Calculated properties

Task: estimate the r2SCAN+rVV10 result for the reaction SiH2(g) → SiH2* (addition to dangling bonds; the Si atom bridges the two sites) at neighbouring atoms of two dimers in one row (bare Si and bare Si) on clean silicon (001) surface with a 2×1 reconstruction (2.36 nm² cell) (remark: this method missed its lab check on barriers; a lower path may exist; a state with two lone dangling bonds may have a lower, spin-polarized form).
Answer: activation barrier (from the adsorbed state) 1.15 eV and reverse barrier 1.11 eV

Q: What does HSE06-D3(BJ)//r2SCAN+rVV10 with a ωB97M-V cluster correction give for the etch step (*O)3SiF + HF(g) → (*O)2SiF2 + *OH (HF breaking the Si-O back bond) on (101) face of low cristobalite (SiO2) bearing 4.9 F atoms per nm² (1.63 nm² cell) (remark: r2SCAN+rVV10 missed its lab check on barriers)?
A: The activation barrier (from the adsorbed state) is 1.24 eV, the transition-state energy (relative to the separated reactants) is 1.06 eV, the reverse barrier is 0.91 eV and the overall barrier (largest rise from any state to a later one) is 1.24 eV.